Simulation summary

| compound | case | functional | remark | Fermi level, counted upwards from the conduction band minimum, at which the ion takes two electrons and parts into a neutral O vacancy and a distant ion (charge +1) [eV] |
|---|---|---|---|---|
| low-density amorphous InGaZnO4 (4.75 g/cm³) with one O atom replaced by F | original O-site coordination: 1 Ga + 2 In at 1.82, 2.06 and 2.11 Å, respectively | r2SCAN meta-GGA | a learned potential made the glass; not checked against measurements; one site in one model | 0.36 |
| F_O in amorphous In-Ga-Zn-O (In:Ga:Zn = 1:1:2) | O site originally coordinated by two Ga at 1.84 and 1.88 Å and one Zn at 1.97 Å | HISS | a learned potential made the glass; not checked against measurements; one site in one model; includes a lasting rearrangement of the glass | 0.34 |